Relaxed structures from a DFT study of an N vacancy near the interface of SiO2 on the polar faces of Al0.25Ga0.75N

They can include metastable forms and reference structures, such as a clean host or a free molecule. Learned potentials proposed many of the starting structures, and made any amorphous part.

A periodic cell (Al40Ga118H12N149O146Si66, charge -1), relaxed in HSE06:
531
Lattice="11.0371 11.4701 0 -11.9201 11.4701 0 0.8757 -0.6175 24.9292" pbc="T T T"
N 2.271 8.806 0.401
N -2.991 7.164 0.498
N -3.421 18.624 0.483
N 1.853 20.291 0.459
N 5.444 7.886 0.637
N -6.86 11.045 0.602
N 4.617 11.02 0.572
N -2.09 4.134 0.689
N 3.289 5.693 0.702
N 0.148 6.424 0.697
N -6.061 7.914 0.7
N -2.514 15.605 0.692
N -5.677 16.333 0.736
N 2.851 17.16 0.731
N -0.281 17.895 0.717
N 5.791 16.339 0.756
N -1.122 1.113 0.945
N 1.025 3.371 0.853
N -0.725 9.546 0.851
N -3.697 10.304 0.858
N 7.766 10.304 0.853
N -10.048 11.866 0.881
N 1.459 11.857 0.883
N 6.763 13.338 0.887
N -4.689 13.352 0.88
N 0.596 14.837 0.874
N -1.178 21.018 0.86
N -1.535 12.586 0.956
N -7.789 14.143 0.959
N 3.686 14.114 0.984
Ga 4.081 9.234 1.145
Ga -1.188 7.695 1.237
Ga -7.392 9.281 1.227
Ga -3.892 16.856 1.248
Ga -1.631 19.163 1.239
Ga -0.336 4.678 1.336
Ga -3.459 5.389 1.257
Ga 1.913 7.007 1.251
Ga -4.264 8.495 1.318
Ga 7.211 8.49 1.295
Al 1.056 10.042 1.284
Ga -8.184 12.299 1.323
Ga 1.478 18.48 1.277
Al 0.599 21.516 1.292
Ga 2.781 3.953 1.42
Al 5.017 6.147 1.354
Al -1.991 10.837 1.447
Ga -5.13 11.536 1.362
Ga 6.315 11.518 1.388
Ga 3.327 12.257 1.383
Ga -2.901 13.843 1.421
Ga 8.548 13.84 1.415
Ga 2.353 15.411 1.445
Ga -0.761 16.145 1.35
Al 4.573 17.622 1.387
Al 0.578 1.635 1.467
Al 9.463 10.835 1.454
Al 0.171 13.094 1.488
Ga -6.011 14.617 1.501
Ga 5.456 14.615 1.517
N 4.06 9.071 3.064
N -3.454 5.441 3.243
N 1.941 6.963 3.234
N -1.213 7.707 3.212
N 7.146 8.465 3.242
N -7.384 9.216 3.227
N 1.1 9.967 3.198
N -3.888 16.901 3.236
N -1.656 19.175 3.216
N 0.643 21.439 3.209
N 0.608 1.625 3.328
N -0.329 4.667 3.279
N 5.002 6.164 3.252
N -4.328 8.474 3.263
N -2.036 10.781 3.317
N 9.409 10.777 3.327
N -5.151 11.542 3.309
N 6.281 11.531 3.328
N -8.205 12.306 3.292
N 3.339 12.256 3.346
N -0.749 16.145 3.293
N 4.557 17.681 3.284
N 1.524 18.471 3.261
N 2.796 3.969 3.353
N 0.214 13.086 3.35
N -2.938 13.858 3.361
N 8.508 13.859 3.354
N -6.012 14.647 3.41
N 5.458 14.67 3.423
N 2.372 15.449 3.373
Al 5.402 7.946 3.815
Al 2.375 8.714 3.828
Ga 1.015 3.422 3.939
Ga -2.106 4.193 3.923
Al 3.252 5.724 3.888
Ga 0.149 6.457 3.866
Ga -2.972 7.212 3.893
Al -6.064 7.979 3.87
Ga -0.691 9.489 3.857
Ga -3.819 10.262 3.918
Ga 7.603 10.267 3.933
Ga -6.912 11.007 3.92
Ga -9.985 11.785 3.877
Ga 1.563 11.772 3.925
Ga -1.577 12.578 3.934
Ga 9.856 12.58 3.928
Ga -7.804 14.109 3.94
Ga -2.528 15.669 3.925
Al -5.604 16.419 3.91
Al 5.869 16.437 3.928
Al 2.815 17.206 3.918
Ga -0.284 17.94 3.877
Ga -3.424 18.681 3.885
Al 1.929 20.218 3.885
Ga -1.164 20.961 3.864
Ga -4.706 13.325 3.969
Ga 6.736 13.316 3.971
Ga 3.683 14.085 3.979
Ga 0.597 14.892 3.956
Ga 4.553 10.79 4.063
N 5.42 7.944 5.735
N 3.221 5.73 5.793
N 0.174 6.44 5.841
N -2.957 7.254 5.844
N -6.072 8.034 5.78
N 2.375 8.699 5.762
N -0.693 9.517 5.803
N -9.997 11.807 5.824
N -5.596 16.411 5.805
N 5.882 16.471 5.822
N 2.778 17.255 5.817
N -3.418 18.721 5.837
N 1.942 20.219 5.813
N -1.188 20.99 5.813
N 0.981 3.435 5.87
N -2.044 4.223 5.868
N -3.854 10.307 5.873
N 7.513 10.351 5.894
N -6.887 11.005 5.885
N 1.614 11.816 5.871
N -1.572 12.579 5.867
N 9.854 12.582 5.862
N -4.721 13.296 5.903
N 6.749 13.36 5.904
N -7.811 14.106 5.88
N 3.659 14.204 5.904
N 0.55 14.92 5.885
N -2.484 15.684 5.87
N -0.269 17.925 5.851
Al 4.15 9.251 6.233
Ga 2.769 3.943 6.44
Al -0.305 4.693 6.445
Al 1.92 6.963 6.397
Ga -1.173 7.748 6.442
Al -7.349 9.255 6.446
Ga 1.085 10.041 6.422
Ga -2.039 10.781 6.437
Ga 9.363 10.791 6.436
Ga -2.925 13.86 6.447
Al 1.471 18.464 6.422
Ga -1.641 19.211 6.446
Ga 0.582 21.503 6.444
Ga 0.594 1.617 6.459
Ga -3.403 5.473 6.515
Ga 5.003 6.211 6.479
Ga -4.309 8.508 6.492
Ga 7.136 8.514 6.472
Al -5.156 11.55 6.478
Al 6.195 11.672 6.537
Ga -8.232 12.304 6.47
Ga 0.231 13.08 6.462
Ga 8.531 13.882 6.453
Ga -6.024 14.638 6.48
Ga 5.44 14.689 6.496
Ga 2.327 15.457 6.466
Al -0.744 16.165 6.451
Ga -3.854 16.932 6.503
Ga 4.559 17.728 6.504
Ga 3.511 12.335 6.563
N 4.188 9.269 8.224
N -0.303 4.67 8.33
N 1.929 6.961 8.306
N -0.749 16.143 8.336
N 1.474 18.445 8.329
N 0.63 1.584 8.403
N 2.8 3.914 8.379
N -1.212 7.77 8.389
N 7.125 8.486 8.441
N -7.314 9.233 8.361
N 1.053 10.09 8.388
N -2.049 10.769 8.374
N 9.416 10.776 8.37
N -5.17 11.577 8.373
N 6.334 11.597 8.42
N -8.26 12.354 8.428
N 0.183 13.062 8.404
N -2.955 13.858 8.366
N 8.526 13.871 8.374
N -6.066 14.696 8.436
N 2.353 15.419 8.407
N -1.664 19.238 8.392
N 0.603 21.565 8.415
N -3.45 5.452 8.469
N 5.051 6.245 8.475
N -4.354 8.485 8.457
N 5.412 14.72 8.458
N -3.898 16.913 8.456
N 4.608 17.727 8.503
N 3.188 12.41 8.571
Ga 2.402 8.781 8.834
Ga 0.111 6.468 8.915
Al -7.813 14.147 8.93
Ga -0.339 17.939 8.928
Ga 1.928 20.239 8.907
Ga 1.021 3.394 9.023
Ga -2.071 4.176 9.018
Ga 3.273 5.681 9.004
Ga -0.709 9.533 9.044
Ga -3.827 10.284 8.99
Ga 7.643 10.286 8.993
Ga -6.925 11.038 9.013
Ga 4.551 11.059 8.962
Al -9.986 11.847 9.011
Al 1.471 11.841 9.006
Ga -1.624 12.577 8.955
Ga 9.846 12.579 8.958
Ga -4.721 13.38 9.011
Ga 6.757 13.406 9.036
Al 3.661 14.193 8.974
Ga 0.583 14.867 9.031
Ga -2.516 15.638 9.006
Ga 2.824 17.174 9.043
Ga -1.18 21.007 9.036
Ga -2.972 7.244 9.097
Al 5.405 8.026 9.086
Al -5.61 16.423 9.124
Al 5.873 16.436 9.148
Ga -3.429 18.709 9.086
Al -6.064 8.014 9.151
N 0.152 6.495 10.841
N 2.366 8.701 10.78
N -7.845 14.191 10.772
N 3.639 14.225 10.822
N -2.051 4.116 10.931
N -3.796 10.296 10.907
N 7.671 10.296 10.91
N -1.638 12.591 10.861
N 9.842 12.592 10.862
N -2.498 15.579 10.919
N -0.302 17.967 10.851
N 1.897 20.176 10.855
N 0.983 3.314 10.971
N 3.197 5.724 10.991
N -2.951 7.248 11.038
N -0.673 9.57 11.045
N -6.958 11.022 11.002
N 4.515 11.011 10.978
N 1.479 11.834 10.955
N -9.956 11.861 10.966
N -4.675 13.387 10.958
N 6.807 13.397 10.974
N 0.543 14.784 10.977
N 2.75 17.212 11.032
N -3.406 18.71 11.027
N -1.141 21.049 11.034
Al 1.877 6.967 11.105
N -6.142 8.088 11.139
N 5.327 8.085 11.096
N -5.615 16.403 11.088
N 5.87 16.418 11.108
Al 1.415 18.435 11.176
Ga 3.284 12.434 11.265
Ga -8.144 12.454 11.434
Ga 0.671 21.525 11.443
Al 0.527 1.548 11.536
Ga -0.285 4.685 11.514
Ga 1.152 10.027 11.495
Ga -2.055 10.835 11.517
Ga 9.401 10.841 11.52
Ga -5.138 11.588 11.508
Ga 6.321 11.597 11.505
Al 0.085 13.017 11.533
Al -2.91 13.842 11.537
Al 8.569 13.847 11.545
Ga -0.732 16.147 11.507
Ga 2.739 3.899 11.637
Al 3.93 9.332 11.631
Ga -6.106 14.554 11.573
Ga 5.383 14.567 11.623
Ga -3.322 5.417 11.672
Ga -1.154 7.739 11.72
Ga -4.266 8.548 11.675
Ga 7.198 8.547 11.655
Al -7.542 9.335 11.682
Ga 2.291 15.373 11.68
Ga -3.768 16.879 11.658
Ga -1.615 19.209 11.717
Ga 4.964 6.229 11.77
Ga 4.527 17.7 11.808
O -6.801 13.504 13.041
O 0.226 0.946 13.148
O 2.708 9.644 13.089
O 4.77 13.571 13.092
H 2.8 3.796 13.162
O -0.094 5.166 13.247
H -0.935 7.856 13.238
O -8.643 9.654 13.153
O -0.206 12.455 13.156
O -2.614 13.622 13.231
O 8.874 13.615 13.235
H 2.313 15.284 13.205
O -0.529 16.631 13.239
H -1.396 19.339 13.233
O -4.989 11.392 13.275
O 6.472 11.37 13.27
O -2.774 5.287 13.389
O -3.933 8.93 13.439
O 7.531 8.907 13.425
O -3.21 16.734 13.372
O 4.976 6.093 13.604
O 4.545 17.569 13.639
O 9.069 11.05 13.709
O -2.384 11.061 13.687
Si -1.619 12.575 13.93
Si 9.854 12.556 13.935
Si -3.959 10.424 14.014
Si 7.488 10.397 14.014
Si -1.384 5.259 14.193
Si -1.821 16.715 14.181
Si -6.674 13.762 14.648
Si -8.391 9.261 14.742
Si 3.015 9.296 14.693
Si 4.841 13.797 14.686
O 3.344 7.733 14.76
O -5.505 14.903 14.809
O 2.865 19.15 14.817
O 4.337 10.165 14.934
O 5.971 14.967 14.874
Si 4.182 6.366 14.978
O -7.016 10.025 15.028
Si 3.746 17.808 15.015
O -1.282 4.018 15.222
O 3.036 5.235 15.236
O -1.363 6.564 15.193
O -8.149 14.194 15.156
O 3.342 14.161 15.193
O -1.711 15.482 15.217
O -1.808 18.025 15.17
O 2.611 16.667 15.257
O -0.828 1.47 15.463
O 6.919 10.45 15.538
O -1.28 12.937 15.466
O -4.481 10.521 15.551
O -6.27 12.5 15.56
O 5.282 12.538 15.594
O 1.193 3.236 15.665
O 0.758 14.684 15.7
Si 2.722 3.756 15.815
O -9.563 9.589 15.82
O 1.848 9.56 15.79
Si 2.293 15.195 15.844
Si -6.022 10.945 15.891
Si 5.397 10.958 15.858
O -4.124 17.042 15.922
Si -0.373 2.955 15.991
O -3.674 5.59 15.969
Si -0.814 14.418 15.999
Si -4.753 15.531 16.103
Si 6.741 15.551 16.163
O 5.114 6.529 16.335
Si -2.486 6.676 16.33
Si -2.938 18.134 16.299
O -6.357 6.504 16.371
O 8.67 8.259 16.535
O -2.822 8.266 16.563
O -0.57 9.686 16.686
O -0.975 21.131 16.652
O -3.731 14.461 16.754
O 7.772 14.472 16.774
Si 0.968 9.411 17.157
O -5.929 15.711 17.206
Si 0.557 20.88 17.158
O 5.586 15.71 17.291
O 2.994 3.801 17.387
Si -2.008 9.401 17.397
Si 9.5 9.393 17.358
O -6.432 10.626 17.41
O 4.941 10.592 17.359
O 2.569 15.262 17.414
O -0.784 3.047 17.569
O 8.63 10.739 17.637
O -1.25 14.514 17.569
Si 5.636 5.743 17.685
O -2.894 10.73 17.7
Si 5.207 17.215 17.735
O -1.953 6.2 17.784
O -2.412 17.651 17.752
O 1.079 7.956 17.914
O 0.667 19.423 17.911
Si -2.328 2.961 18.101
Si -2.797 14.426 18.087
O -10.027 10.55 18.239
O 1.46 10.553 18.219
O 6.96 6.27 18.511
O -4.505 6.283 18.557
Si 3.153 4.619 18.746
O 4.42 5.632 18.733
Si 2.72 16.089 18.768
O 3.982 17.111 18.772
O -1.59 8.916 18.888
Si 4.973 11.032 18.911
O -2.979 13.06 18.906
O 8.521 13.053 18.899
Si -3.446 17.243 18.93
O -2.012 20.386 18.854
O 1.856 5.559 18.962
Si -2.988 5.78 18.959
Si -6.487 11.046 18.963
Si -3.417 11.522 19.036
Si 8.069 11.514 18.97
O 1.418 17.028 18.974
O -2.807 4.168 19.087
O -7.408 12.375 19.128
O 4.075 12.372 19.116
O -3.283 15.633 19.068
O 6.495 11.441 19.182
Si 1.408 7.082 19.269
O -4.983 11.458 19.315
Si 0.973 18.552 19.271
Si 1.28 11.107 19.745
O 3.405 3.438 19.809
O -6.997 9.747 19.811
O 4.495 9.743 19.795
Si -10.213 11.103 19.763
O 2.969 14.911 19.832
O 2.12 1.182 19.967
O 2.646 7.829 19.983
O 1.689 12.655 19.955
O 2.199 19.298 20.008
Si -8.32 13.333 20.084
Si 3.171 13.331 20.08
Si -1.48 9.845 20.218
Si 9.983 9.839 20.192
O -0.246 10.872 20.178
O 11.216 10.871 20.19
O -2.52 6.497 20.321
O 0.143 6.896 20.286
O -2.765 10.796 20.331
O 8.684 10.774 20.274
O -2.972 17.961 20.29
O -0.307 18.373 20.27
Si -8.183 9.116 20.727
Si 3.304 9.114 20.708
O -9.309 10.272 20.809
O 2.184 10.274 20.786
Si -1.24 7.13 21.085
Si -1.696 18.596 21.06
O -1.845 20.186 21.327
O -1.368 8.722 21.353
O -7.573 13.361 21.51
O 3.926 13.358 21.5
O -6.148 11.199 22.117
O 5.357 11.205 22.1
O 3.632 8.65 22.235
O -7.834 8.655 22.25
O -1.352 6.463 22.591
Si -6.681 12.619 22.61
Si 4.816 12.618 22.602
O -1.788 17.93 22.566
O 6.163 8.612 23.134
O 5.355 4.159 23.227
O 1.534 7.304 23.215
O -5.33 8.622 23.182
O 4.923 15.662 23.234
O -0.001 4.259 23.293
O 2.759 4.707 23.327
O -0.437 15.738 23.297
O 1.131 18.763 23.257
O -1.275 1.903 23.387
O -2.699 4.09 23.389
O -4.071 6.251 23.408
O -5.48 13.386 23.383
O -1.695 13.367 23.394
O 6.004 13.399 23.382
O -3.13 15.538 23.383
O 2.324 16.16 23.353
O -4.488 17.702 23.351
O 1.539 0.855 23.523
O 4.708 6.579 23.509
Si 2.671 8.374 23.535
Ga 6.026 10.347 23.53
Ga -5.459 10.359 23.546
O 1.123 12.346 23.542
O -2.741 8.324 23.573
O 8.743 8.314 23.577
O 10.337 10.329 23.648
O -3.716 10.891 23.59
O 7.768 10.885 23.567
O 4.239 18.069 23.562
Si 2.266 19.835 23.564
Ga 1.189 5.562 23.672
Si -2.516 6.74 23.689
O -9.464 9.848 23.688
O 2.002 9.867 23.662
O -1.14 10.342 23.655
O -7.806 12.123 23.746
O 3.693 12.122 23.732
Ga -4.895 15.164 23.724
Ga 6.578 15.167 23.739
Ga 0.761 17.023 23.694
Si -2.945 18.2 23.671
Si -1.273 3.445 23.803
Si 4.213 5.06 23.831
Si 6.179 7.204 23.8
Si -1.701 14.911 23.806
Ga -0.208 0.574 23.897
Si -5.324 7.22 23.855
Ga -0.619 12.049 23.908
Si 3.772 16.532 23.86
Si -2.611 9.845 24.022
Si 8.862 9.84 24.018
Si -9.207 11.399 24.053
Si 2.295 11.406 24.058
H 1.923 2.728 24.759
H 0.093 9.031 24.762
H -3.845 12.702 24.786
H 7.594 12.684 24.793
H 1.498 14.187 24.78
H -0.363 20.509 24.772
H 4.641 13.506 24.9
H -6.816 13.559 24.877
